At the r2SCAN meta-GGA level, tetragonal caesium bifluoride(101) shows a γ_surf of 0.2 J/m2.
At the r2SCAN meta-GGA level, orthorhombic Al4 B14 Ni3 Tc7 V7(111) [Amm2, #38] (no spin) shows a γ_surf of 2.4 J/m2.